Compound; Space group; Case; Functional; Remark; Result; observed
UV2O6(11-20) surface; P-31m; slab thickness = 4.9 Å; r²SCAN; -; magnetic moment 0.22 μB per atom; -
Cs2RbAsF6(110) surface; Fm-3m; slab thickness = 13.3 Å; optB88-vdW; doubtful: it includes the strain energy of another functional's geometry; surface energy γ 0.42 J/m2; -
CaH2O2; P21/c; neutral V_H (site 2 of 2), supercell size: 40 atoms; HSE06; -; "calculated largest energy gap near the Fermi level 3.203 eV; calculated E_gap (HOMO-LUMO) 3.203 eV; net magnetic moment of the simulation cell (spin only) 1 μ_B; largest on-site spin moment 0.804 μ_B"; -
CaRhBi2(101) surface; P4/nmm; slab thickness = 8.2 Å; LDA; -; density of electronic states g(E) within roughly 0.2 eV on either side of the Fermi level 0.358 states/eV per atom; -
Ta2W9Mo; P-3m1; (10-10) surface, 11.6 Å film; r²SCAN; -; work function φ 4.17 eV; -
plattnerite (PbO2); -; (100) slab, slab thickness = 7.5 Å; r²SCAN; -; calculated energy band gap 0.70 eV; bulk PbO2 (β, P42/mnm): optical gap 1.7 eV
CaV2O5; Pmmn; Ce_V, site fraction 1/8; DSH; doubtful; calculated largest energy gap near the Fermi level 3.888 eV; -
K2HfH6; P-62m; Rb substituting for K, 8.33% Rb; r²SCAN; -; "calculated largest energy gap near the Fermi level 4.213 eV; calculated E_gap (HOMO-LUMO) 4.213 eV"; -
D019 Ni3In; -; Au_Ni, site fraction 1/18; HISS; doubtful: the cells may differ in a second way, such as a distortion that only some of them made, so their differences needn't come from the stated change; "density of electronic states g(E) within roughly 0.4 eV on either side of the Fermi level 0.240 states/eV per atom; spin polarisation in the vicinity of the Fermi level -7.34 %; net magnetic moment of the simulation cell (spin only) 15.2 μ_B; largest on-site spin moment 0.981 μ_B"; -
CaIrP(001) surface; P213; slab thickness = 6.1 Å; HSE12s; -; work function φ 3.73 eV; -
Ge3Si2C; P3m1; neutral V_C, supercell size: 24 atoms; r²SCAN; -; "mean radial displacement of the defect's first coordination shell (positive outward) -0.226 Å; largest host-atom relaxation distance 1.539 Å"; -
SnZrS3(010) surface; Pnma; slab thickness = 3.7 Å; SG4; doubtful: it includes the strain energy of another functional's geometry; surface energy γ 0.35 J/m2; -
In2Ga2Al3N7; R3m; neutral V_In (site 1 of 2), supercell size: 42 atoms; HSE06; -; "calculated largest energy gap near the Fermi level 0.624 eV; calculated E_gap (HOMO-LUMO) 0.624 eV; net magnetic moment of the simulation cell (spin only) 3 μ_B; largest on-site spin moment 0.620 μ_B"; -
alpha-Ge3N4; -; Na_Ge (site 2 of 2), site fraction 1/12; DD-RSH-CAM; doubtful: the moment doesn't fit the electron count, so bands are partly filled on this k-mesh; "calculated largest energy gap near the Fermi level 1.246 eV; calculated E_gap (HOMO-LUMO) 0.000 eV; net magnetic moment of the simulation cell (spin only) 2 μ_B; largest on-site spin moment 0.617 μ_B"; -
TaPt12Al3; P4/mmm; neutral Pt_Al (site 2 of 2), supercell size: 32 atoms; r2SCAN+SOC; -; density of electronic states g(E) within roughly 0.4 eV on either side of the Fermi level 0.557 states/eV per atom; -
MgYAgAu; I4/mmm; -; PBEsol; -; "density of electronic states g(E) within roughly 0.4 eV on either side of the Fermi level 0.559 states/eV per atom; arithmetic mean of the Voigt and Reuss shear moduli 30.91 GPa; Young's modulus E in the Hill approximation 82.16 GPa; maximum phonon frequency at Γ (simulation cell) 229.0 cm-1; mixing energy relative to MgYAu2 and MgYAg2 in the P4/mmm structure -9.676 meV per atom; Voigt-Reuss-Hill Poisson ratio ν_VRH 0.329"; -
In2Sn7; P-31m; (10-10) surface, 4.9 Å film; r²SCAN; doubtful: the cells may differ in a second way, such as a distortion that only some of them made, so their differences needn't come from the stated change; work function φ 4.21 eV; -
rock-salt SnSe; Fm-3m; W_Sn, site fraction 1/16; r²SCAN; doubtful: the moment doesn't fit the electron count, so bands are partly filled on this k-mesh; "net magnetic moment of the simulation cell (spin only) 3.273 μ_B; largest on-site spin moment 2.082 μ_B"; -
Ti5Nb5Mo2; C2/m; neutral V_Ti (next to 3 Mo, 8 Nb and 3 Ti), 36-atom cell, chemical potentials of the pure elements; HSE06; doubtful: it includes the strain energy of another functional's geometry; energy of formation 2.47 eV; -
ordered AgTa0.75Nb0.25O3; Im-3m; -; r²SCAN; -; formation energy from the elements -2.17 eV atom⁻¹; -
TiCl2; R3m; freestanding sheet, 2-layer; r2SCAN+D3(BJ); -; conduction-band effective mass 1.51 m_e; -
Ca2GeTe3; Immm; -; HSE06; -; "unit cell dimension a 4.424 Å; cell parameter along the b axis 6.242 Å; length of lattice vector c 13.34 Å; ρ_calc 4.830 g/cc; mean nearest-neighbour (NN) spacing 3.086 Å; Ge–neighbour distance averaged over the 6 closest atoms 3.073 Å"; -
ordered KI0.25Cl0.75; Pm-3m; -; MS2; doubtful: it includes the strain energy of another functional's geometry; formation energy from the elements -1.95 eV atom⁻¹; -
LaCrF6; Fm-3m; (001) surface, 4.2 Å film; HSE12s; -; calculated energy band gap 5.12 eV; -
Au3Cu; Pm-3m; Hg_Au, 4.17% Hg substitution; r²SCAN; -; density of electronic states g(E) within roughly 0.4 eV on either side of the Fermi level 0.287 states/eV per atom; -
LuBi2O4At; P4/mmm; Mg_Bi, site fraction 1/8; HSE06; -; "calculated largest energy gap near the Fermi level 1.536 eV; calculated E_gap (HOMO-LUMO) 0.000 eV"; -
In3Ga2P2Sb3; C2; Ni substituting for Ga, 1 in 6; r²SCAN; -; "unit cell dimension a 13.60 Å; cell parameter along the b axis 6.101 Å; length of lattice vector c 9.638 Å; average distance from the dopant site to its 4 nearest neighbors 2.403 Å; volumetric strain based on volume per atom -1.525 %"; -
SrSn2Te3; Pmc21; -; HSE06; -; atomic volume 34.1 A^3/atom; -
V6Co5Ir; Immm; -; r²SCAN; -; atomic volume 12.4 A^3/atom; -
ordered CaAgTeI0.75Cl0.25; Cm; -; r2SCAN+D3(BJ); -; formation energy from the elements -1.34 eV atom⁻¹; -
Si3Ge2Sn; I-4m2; As_Sn, 20% As substitution; HSE06; -; "calculated largest energy gap near the Fermi level 0.795 eV; calculated E_gap (HOMO-LUMO) 0.000 eV"; -
CrN; I4/mmm; vanadium at the Cr position, site fraction 1/16; r²SCAN; -; "density of electronic states g(E) within roughly 0.4 eV on either side of the Fermi level 0.157 states/eV per atom; spin polarisation in the vicinity of the Fermi level -36.66 %; net magnetic moment of the simulation cell (spin only) 1.324 μ_B; largest on-site spin moment 2.433 μ_B"; -